Computed values

Compound, System, Method, Bromine–silicon bond length to the surface before the kick [angstrom], pre-kick Bader charge of the kicked Br [e], Mean Bader charge on the bonded Si neighbors before the kick [e]
"β-Si3N4(0001) with 6.0 NH2 and 6.0 NH per nm², then modified (NH2 replaced by Br: 0.7 per nm²)", "recoil ejection of Br from the surface, T = 0 K, cell area A = 1.50 nm², outward recoil ⊥ surface, Br bound to 1 surface Si, height −0.28 Å relative to the topmost atom", DFT (r2SCAN), 2.29, -0.73, 2.97